Computed values

crystal & space group & system & theory & surface formation energy [J/m2] \\
\hline
monoclinic HgZn5Te6 & Cm & (010) facet, 19.5-Å-thick slab & SevenNet-0 (machine-learned potential) & 0.2 \\